Calculated properties

At the PET-MAD-S 1.6 (machine-learned potential) level, a nanosheet of Mg2Cd2I5Cl3 shows a mixing energy relative to isostructural MgCdCl4 and MgCdI4 sheets of 7.589 meV per atom.